Simulation summary

LAK on r2SCAN geometries gives an H atom (of a hydroxyl; nearest O at 0.966 and 2.88 Å; its O has Zn at 2.03 Å (which has 4 O), Zn at 2.08 Å (4 O), Zn at 2.10 Å (4 O)) at interstitial H (charge +1; as a hydroxyl; nearest metals Zn at 2.7 Å, Zn at 2.7 Å, Zn at 2.7 Å, Zn at 3.5 Å and In at 3.8 Å) in low-density a-InGaZnO4 model with ρ = 5.24 g·cm⁻³ (remark: such values missed their lab check, which had only other elements; a learned potential made the glass) a ²H quadrupolar coupling constant (C_Q) of 0.302 MHz and a η (EFG) of 0.01.